Simulation summary

monoclinic niobium selenide Nb2Se5 in #6 by r²SCAN+rVV10 => computed Eg 0.0 eV
Mg2CoSe3 in P2/m by r²SCAN+rVV10 => computed Eg (direct) 1.03 eV
monoclinic Zr-Mo-Ga compound ZrMoGa3 in #12 by r²SCAN => ΔEf -0.4 eV per atom
monoclinic magnesium ruthenium oxide MgRu2O5 in #15 by r²SCAN => V/N 11 Å^3/atom
tetragonal silver zinc oxide Ag2Zn3O4 in #111 by r²SCAN => ρ_calc 6.49 g/cm3, decomposition energy ΔEd (compound minus competing phases) 27 meV atom⁻¹, E_coh per atom 3.50 eV per atom
orthorhombic strontium tantalum oxide Sr3TaO5 in #71 by r²SCAN (remark: the magnetic order is undecided) => net spin moment 0.1 μB per atom
cubic lithium astatide in #216 by r²SCAN+rVV10 => computed Eg (direct) 3.74 eV
trigonal BeAlAsTe in #156 by r²SCAN+rVV10 => ΔEf -0.5 eV per atom
orthorhombic Sr3Lu2Fe2Nb2As2N6S in #71 by r²SCAN => ΔEf -1.3 eV per atom
hexagonal Si2Se3 in #194 by r²SCAN+rVV10 => V/N 21 Å^3/atom
tetragonal zinc tin antimonide in #112 by r²SCAN+rVV10 => V/N 31 Å^3/atom
ReMnGe2 in Pmn21 by r²SCAN => maximum local magnetic moment 3.43 μB, volume magnetization μ0M 0.00 T, abs(P(EF)) 0.00 %, energy by which FM order is favored over the best competing order -30 meV per magnetic atom
trigonal strontium zinc oxide SrZn3O4 in #152 by r²SCAN => ΔEf -2.0 eV per atom
monoclinic ordered Ba0.5Sr0.5I2 in #11 by r²SCAN => computed Eg 3.8 eV
monoclinic strontium magnesium indium nitride Sr2MgIn2N4 in #12 by r²SCAN => V/N 17 Å^3/atom
trigonal potassium magnesium iridium hydride KMgIrH6 in #156 by r²SCAN => ΔEf -0.4 eV per atom